First-principles data

ordered Hf₀.₅Ti₀.₅MoSi₂(1 0 0) surface (C2/m), 12.5 Å film by DFT-r2SCAN -> density of states within about 0.2 eV of the Fermi level 0.391 states/eV per atom
Ba₃B₆SnGeO₁₆ (P1) by DFT-PBE (remark: doubtful: it includes the strain energy of another functional's geometry) -> energy of mixing from Ba3B6Ge2O16 and Ba3B6Sn2O16 in the P-1 structure 6.548 meV/atom
In₂Ga₅P₇ (Imm2) by DFT-PBEsol -> bulk modulus 78 GPa
NbMoN₂ (Pmm2) by DFT-PBE -> bulk modulus 330 GPa